Simulation summary

BaMgLaBiO5 in Imm2 / PBEsol (remark: doubtful: the cell and its end members may not have kept one structure) / energy of mixing from BaMgLa2O5 and BaMgBi2O5 in the Immm structure: -8.764 meV/atom